1. near-interface Ga_In plus H in an a-HfO2/a-In2O3 stack, a-In2O3 side of interface 1, d = 3.1 Å: HISS (remark: one site in one model; shallow levels aren't counted) lowest-formation-energy charge state with the Fermi level at the valence band edge of amorphous In2O3 3 e, charge state of lowest formation energy at the conduction band minimum of amorphous In2O3 1 e